substitutional defect Ag_Pt in an unsupported 1T-PtSe2 sheet one monolayer thick; rev-vdW-DF2 (remark: such values missed their lab check); (+1/0) CTL above the VBM: -0.01 eV; (+1/0) CTL below the CBM: 1.31 eV; (+1/0) charge transition level relative to the vacuum level: -5.87 eV; (0/−1) CTL above the VBM: 0.99 eV; (0/−1) CTL below the CBM: 0.31 eV; (0/-1) charge transition level relative to the vacuum level: -4.87 eV
gaseous CH3C(CH2)CO2; ωB97M-V//ωB97X-D3(BJ) (remark: not checked against measurements); adiabatic electron affinity: 3.41 eV
an isolated pair of neutral B and Zr atoms, lowest electronic state found, relative to the separate atoms; scalar-relativistic Hartree-Fock (remark: not checked against measurements); pair interaction energy at an interatomic distance of 0.9 Å: 61.95 eV; pair interaction energy at an interatomic distance of 1 Å: 37.83 eV; pair interaction energy at an interatomic distance of 1.1 Å: 23.46 eV; pair interaction energy at an interatomic distance of 1.2 Å: 14.68 eV; pair interaction energy at an interatomic distance of 1.3 Å: 9.056 eV; pair interaction energy at an interatomic distance of 1.4 Å: 5.547 eV
gas-phase reaction RuO3 → RuO + O2; r²SCAN-D4//PBE0-D3(BJ) (remark: not checked against measurements; spin-orbit coupling is treated only roughly); molar reaction enthalpy at 298 K: 464.8 kJ mol⁻¹